{"formula": "gamma′-AlPt3", "xc": "HISS+SOC", "remark": "without LO-TO splitting", "highest zone-center phonon frequency [cm⁻¹]": 226}
{"formula": "In5B2Sb7", "sg": "I-4m2", "xc": "PET-OMat-S (machine-learned potential)", "remark": "without LO-TO splitting", "highest zone-center phonon frequency [cm⁻¹]": 432}
{"formula": "Ca6Ge2O", "sg": "Fm-3m", "case": "in the unit cell of Ca6Sn2O", "xc": "r2SCAN", "remark": "without LO-TO splitting", "highest zone-center phonon frequency [cm⁻¹]": 324}
{"formula": "PtNb", "sg": "P2/m", "xc": "r2SCAN", "remark": "without LO-TO splitting", "highest zone-center phonon frequency [cm⁻¹]": 230}